Computed values

| Crystal | Symmetry | Theory | L* (CIELAB colour) | a* | Yellowness (b*) | CIELAB chroma C* |
|---|---|---|---|---|---|---|
| BaPd2Au10 | #69 | r2SCAN | 78 | 2 | 5 | 6 |